FrScSe2 (space group P63/mmc) was studied in SG4, where its B_0 equals 42 GPa.

Al5PAs3Sb (space group R3m) was studied in PET-OMat-S+D3(BJ) (machine-learned potential), where its B_0 equals 70 GPa.

Within r2SCAN+rVV10, HgGaCl (space group P3m1) is found to have a B_0 of 22 GPa.

Within PBEsol, TaWSi2As2 (space group P4mm) is found to have a B_0 of 183 GPa.

Ti2SiSn (space group I-4m2) was studied in PBEsol, where its B_0 equals 130 GPa.

half-Heusler HfIrSb was studied in PBEsol, where its B_0 equals 172 GPa.

Within PBEsol, Ti3TaNb2Mn3Ru3 (space group Cmm2) is found to have a B_0 of 236 GPa.

ZrPd5 (space group Cmmm) was studied in PBEsol, where its B_0 equals 194 GPa.

Within PBEsol+D3(BJ), Ca2H2BrI (space group P4mm) (remark: doubtful: it relaxed to a cell whose proportions differ from the given one's by over 8%) is found to have a B_0 of 41 GPa.

Pb2Cd2S3Te (space group Pm) was studied in PBEsol, where its B_0 equals 35 GPa.

In5SnBi3Te (space group P1) was studied in MACE-MPA-0+D3(BJ) (machine-learned potential), where its B_0 equals 37 GPa.

Within PET-MAD-S 1.6 (machine-learned potential), Ca3Au2 (space group P-3m1) is found to have a B_0 of 40 GPa.

Al4SeS5 (space group P1) was studied in PBEsol, where its B_0 equals 32 GPa.

Sc3BSn (space group Pm-3m) was studied in PBEsol, where its B_0 equals 89 GPa.

Within r2SCAN, LaCN2F (space group Cmcm) is found to have a B_0 of 106 GPa.

Within PET-OMAD-S (machine-learned potential), Bi4O4TeSe (space group Cmmm) is found to have a B_0 of 80 GPa.

Within PET-OMat-S (machine-learned potential), TiNbPtAl5 (space group Pmm2) is found to have a B_0 of 125 GPa.

Within PBEsol, Ga3P2Sb (space group Imm2) is found to have a B_0 of 71 GPa.

Within SevenNet-l3i5 (machine-learned potential), TiV2N (space group P4/nmm) is found to have a B_0 of 185 GPa.

Hf2GaN (space group P63/mmc) was studied in PET-OMAD-S (machine-learned potential), where its B_0 equals 152 GPa.

Within PET-OMat-S (machine-learned potential), Ca2Cd2SiGe (space group Imma) is found to have a B_0 of 48 GPa.

Within PBEsol, AcScSeO6 (space group P312) is found to have a B_0 of 133 GPa.

BaSrAu2P2 (space group P-3m1) was studied in PET-OMAD-S (machine-learned potential), where its B_0 equals 66 GPa.

La3Ti3Al2C2 (space group Fmmm) was studied in PET-MAD-S 1.6 (machine-learned potential), where its B_0 equals 78 GPa.